We ran r2SCAN meta-GGA on sulfur at the Σ5 (210)[001] symmetric tilt grain boundary in fcc copper (most favorable segregation site, 1 solute per 0.86 nm²) and found that its shortest S-Cu distance from the solute is 2.22 Å, its Bader charge of the S solute is -0.81 e and its Voronoi volume of the S solute is 11.8 Å³.